DFT results

[PBEsol] LaTiAl2O6 (space group R32), at 7.5 GPa: density of states within about 0.2 eV of the Fermi level = 0.274 states/eV per atom, spin polarisation near the Fermi level = 100 %, largest spin moment on one atom = 0.911 μB